According to r²SCAN, ZnHf3N in Cmcm has an energy of formation of -1.00 eV per atom.